First-principles data

Si3I3Cl5 [P1], element: Si, hole: whole / r2SCAN, with a whole hole / Si K-edge energy at the first inflection point (full core hole): 1841.1 eV / Si K-edge first-peak energy with a full core hole: 1841.6 eV / Si K-edge XANES first-peak cross section (full core hole): 0.535 Mb / energy of the strongest Si K-edge peak (full core hole): 1841.6 eV